Computed values

crystal; space group; system; method; lowest Γ-point phonon frequency excluding acoustic modes (imaginary reported as negative) [cm⁻¹]
gamma-germanium nitride; -; -2% uniaxial deformation along [001]; PET-OMAD-S (machine-learned potential); 139.1
orthorhombic Al₄Ir₃Pt; Pmmm, no. 47; -; PET-OMat-S (machine-learned potential); 81.74